Compound & Case & Functional & Remark & Result \\
\hline
H$_2$S on beta-Si$_3$N$_4$ (10$\bar{1}$0) having 4.5 NH$_2$/nm² plus 4.5 NH/nm² & molecularly adsorbed at 0.76 per nm² & r²SCAN+rVV10 & - & shortest hydrogen bond (S-H···N, from the adsorbate's H to the acceptor) 1.99 Å; largest change in S-H bond length on adsorption 0.029 Å \\
tBuCOOH adsorbed on amorphous SiO2 with 2.1 OSiMe3 and 2.1 OH per nm² & molecularly adsorbed at 0.69 per nm² & r²SCAN+rVV10 & distant slab atoms move, so it may depend on the cell's size; one small patch, and a learned potential made the glass; the surface is metastable, as it has a lower form; at best metastable, as a reacted form is lower in r2SCAN+rVV10 & shortest hydrogen bond (O-H···O, from the surface's H to the acceptor) 1.62 Å; largest change in C-O bond length on adsorption -0.040 Å; largest change in O-H bond length on adsorption 0.033 Å \\
tricarbonyl(2,3-dimethylbutadiene)ruthenium adsorbed on hydroxylated anatase TiO2(001), with 4.7 terminal OH per nm² & coverage 0.78 per nm², intact & r²SCAN+rVV10 & the real surface's reconstruction is left out & shortest hydrogen bond (O-H···O, from the surface's H to the acceptor) 1.95 Å; largest change in Ru-C bond length on adsorption -0.013 Å \\
H$_2$S on NH$_2$/H-terminated GaN(10$\bar{1}$0), one NH$_2$ per top Ga and one H per top N & molecularly adsorbed at 1.01 per nm² & r²SCAN+rVV10 & - & shortest hydrogen bond (S-H···N, from the adsorbate's H to the acceptor) 2.00 Å; largest change in S-H bond length on adsorption 0.036 Å \\
HfCp(NMe2)3 adsorbed on hydroxylated monoclinic HfO2(-111), with 2.3 terminal OH, 2.3 bridging OH and 2.3 H2O per nm² & molecularly adsorbed at 0.76 per nm² & r²SCAN+rVV10 & - & shortest hydrogen bond (O-H···N, from the surface's H to the acceptor) 1.76 Å; largest change in Hf-C bond length on adsorption -0.044 Å; largest change in Hf-N bond length on adsorption 0.044 Å; largest change in C-N bond length on adsorption 0.017 Å \\
HCOOH adsorbed on the clean α-MoO$_3$(010) surface & molecularly adsorbed at 0.77 per nm² & r²SCAN+rVV10 & - & shortest hydrogen bond (O-H···O, from the adsorbate's H to the acceptor) 1.97 Å; largest change in C-O bond length on adsorption -0.019 Å; largest change in O-H bond length on adsorption 0.006 Å; largest change in C-H bond length on adsorption -0.001 Å \\
N$_2$ adsorbed on Si$_{0.5}$Ge$_{0.5}$(100) with OH on the Si and H on the Ge of each dimer, on alternate sides of the row & molecularly adsorbed at 0.82 per nm² & r²SCAN+rVV10 & one random arrangement of the alloy & shortest hydrogen bond (O-H···N, from the surface's H to the acceptor) 2.15 Å; largest change in N-N bond length on adsorption 0.000 Å \\
POCl$_3$-adsorbed hydroxylated α-Al$_2$O$_3$ (0001) surface, 15.3 bridging OH groups/nm² & molecularly adsorbed at 0.73 per nm² & r²SCAN+rVV10 & - & shortest hydrogen bond (O-H···O, from the surface's H to the acceptor) 2.21 Å; largest change in P-Cl bond length on adsorption -0.018 Å; largest change in P-O bond length on adsorption 0.007 Å \\